Simulation summary

Ni thermal ALD on Ni(111) with NiCl$_2$ as the precursor and Zn(C$_2$H$_5$)$_2$ as the co-reactant, doses: 10 Pa for 2 s then 100 Pa for 10 s, with 5 s purges by a mean-field microkinetic model on optB88-vdW//rev-vdW-DF2 (worse than guessing on published processes) (remark: this model missed its lab check; growth may be false or begin too cold, as the functionals may put it too far downhill; self-limited growth, with solid C favoured) → net growth per cycle (GPC) of Ni at 200 °C 17 atoms/nm², net growth per cycle (GPC) of Ni at 300 °C 2.2 atoms/nm²
thermal ALD of NiSi on Ni/Si-terminated NiSi(010) (axes b < a < c) from NiCl$_2$, then SiH$_4$, then H$_2$, doses: 10 Pa for 2 s then 100 Pa for 10 s then 100 Pa for 10 s, with 5 s purges by a mean-field microkinetic model on RPBE//rev-vdW-DF2 (worse than guessing on published processes) (remark: this model missed its lab check; growth may be false or begin too cold, as the functionals may put it too far downhill; growth from the precursor alone may be false; some by-products' volatility is assumed; saturation is unsure, as dense layers rebuild the surface; self-limited growth, off the film's composition; the amount may depend on the film's assumed reach) → net growth per cycle (GPC) of Ni at 200 °C 15 atoms/nm², net growth per cycle (GPC) of Si at 200 °C 29 atoms/nm², net growth per cycle (GPC) of Ni at 300 °C 22 atoms/nm², net growth per cycle (GPC) of Si at 300 °C 44 atoms/nm², net growth per cycle (GPC) of Ni at 400 °C 23 atoms/nm², net growth per cycle (GPC) of Si at 400 °C 46 atoms/nm²